Calculated properties

We ran RPBE//r2SCAN+rVV10 on gaseous AlF2Br (remark: only r2SCAN+rVV10 has a lab check's verdict) and found that its dimer formation energy from two monomers per dimer, negative if bound is -1.49 eV.